Computed values

Calculations on an O atom (bonded to 3 In and 1 Ga at 1.95 to 2.34 Å) in amorphous InGaZnO4 (cooled at 3 K/ps) (defect-free, quenched sample 7) with r2SCAN (remark: such values missed their lab check; a learned potential made the glass) yield a ¹⁷O quadrupole coupling constant (C_Q) of -2.72 MHz and a quadrupolar asymmetry parameter ηQ of 0.10. With LAK on r2SCAN geometries, we obtain for an O atom (bonded to 4 In; to 3 In without the defect; 2.47 Å from the defect) at an O vacancy (charge +2; the missing O was bonded to 2 In and 1 Ga; nearest metals In at 2.1 Å, In at 2.2 Å, Ga at 2.2 Å, In at 3.2 Å and In at 3.9 Å) in amorphous In-Ga-Zn oxide (In:Ga:Zn = 4:1:1) (remark: such values missed their lab check; a learned potential made the glass) a ¹⁷O quadrupole coupling constant (C_Q) of 2.70 MHz.